r2SCAN run on Pd₅Se (palladium selenide) in C2/m, (211̄) facet, outermost layer Pd, subsurface Pd₃Se finished: work function = 5.02 eV
r2SCAN+rVV10 run on C₆H₈CdCl₂N₂ in P2₁/m, neutral vacant N site, N-rich limit finished: unrelaxed formation energy = 7.21 eV, change of net moment = 1 μB